DFT results

When a H-for-O substitution (site 2 of 4) in BiIO₄ [Pca2₁] (1 out of 16) is calculated with HSE06+D3(BJ) (remark: doubtful: it includes the strain energy of another functional's geometry), the substitution energy is 3.43 eV.

When a Cl-for-O substitution in ScY₃O [R3̄m] (1 out of 7) is calculated with MACE-MPA-0 (machine-learned potential), the substitution energy is 3.88 eV.

We ran r2SCAN+D3(BJ) on a Re-for-Ga substitution in 2H-GaS (1 out of 16) (remark: doubtful) and found that its substitution energy is 3.86 eV.

When an Ag-for-Bi substitution in tetragonal zircon VBiO₄ (1 out of 8) is calculated with r2SCAN+SOC, the substitution energy is 5.01 eV.